First-principles data

r²SCAN+rVV10 predicts that monoclinic Pt<sub>5</sub>Se<sub>4</sub>(001) on a cubic TiN(100) substrate has a work of separation (WoS) of 1.33 J/m², a shortest interatomic distance across the interface of 2.52 angstrom and a ΔΦ (film relative to the substrate) of 2.46 eV.
r²SCAN+rVV10 with HSE06 band edges predicts that tetragonal Sn(100)/cubic ZnAl<sub>2</sub>O<sub>4</sub>(111) (remark: this method failed a lab check: a barrier's change between two metals on one substrate) has a barrier height Φ<sub>Bn</sub> of 2.42 eV and a barrier height Φ<sub>Bp</sub> of 3.62 eV.